DFT results

Formula, Symmetry, System, Method, Remark, Result
rhombohedral BaTiO₃, -, "+2.4% biaxial strain in the (0001) plane, other dimensions held", rigid-ion Morse (force field), doubtful, "energy relative to the unstrained cell 17.66 meV/atom; mean in-plane stress, positive in tension 8.706 GPa"
ordered In₀.₂₅Ga₀.₇₅P₀.₅Sb₀.₅, Pm, -4.5% uniaxial strain along [100], HSEsol, -, "density of states within about 0.2 eV of the Fermi level 0.021 states/eV per atom; energy relative to the unstrained cell 21.91 meV/atom; uniaxial stress, positive in tension -6.202 GPa"